Calculated properties

rVV10 run on tetragonal carbon diselenide (CSe2) (P4_2/mnm, #136) (remark: doubtful) finished: electron band mass = 0.82 mₑ
DFT-PBEsol run on Hg2Zn3S5 (R3m) finished: electron band mass = 0.08 mₑ
DFT-PBEsol run on monoclinic C6H8Cl2N2Pt (P2/c, #13) finished: electron band mass = 1.59 mₑ
rVV10 run on triclinic C16H10ZnN4O2 (P-1, #2), uniaxially strained by -1.2% along [100] (remark: doubtful: the cell isn't fully relaxed) finished: electron band mass = 5.29 mₑ
SG4 run on triclinic BaNa2SiS3Se (P1, #1) finished: electron band mass = 0.48 mₑ
rev-vdW-DF2 run on hexagonal tungsten disulfide (WS2) (P-6m2, #187), at p = 3 GPa finished: electron band mass = 0.56 mₑ
DFT-PBEsol run on BaSrHfS4 (Cmmm), -0.5% biaxial strain in the (001) plane (remark: doubtful) finished: electron band mass = 0.23 mₑ
HSE06+D3 run on rhombohedral SiCl3 (R-3, #148), under biaxial strain of -2.4% in the (0001) plane, other dimensions fixed finished: electron band mass = 1.52 mₑ
rVV10 run on monoclinic SiH2Br2 (C2/c, #15) (remark: doubtful) finished: electron band mass = 0.56 mₑ
HSE06+D3(BJ) run on triclinic C8H6N2O2Se4 (P-1, #2), under biaxial strain of +0.8% in the (100) plane (remark: doubtful) finished: electron band mass = 0.77 mₑ
MS2 run on hexagonal Mg2Sc2O5 (P6_3/mmc, #194) finished: electron band mass = 0.80 mₑ
SCAN run on cubic SrCdYTaO6 (F-43m, #216) finished: electron band mass = 0.85 mₑ